TS of the ligand exchange Pt(CH2CHCH2)2(g) + GeH4(g) → PtH(CH2CHCH2)(g) + GeH3CH2CHCH2(g), step 1 of the 2-step path with 2S+1 = 1
functional: ωB97X-D3(BJ)
Ge–C distance (bond formed in the reaction): 3.39 Å
Ge-C MBO (bond formed on reaction): 0.03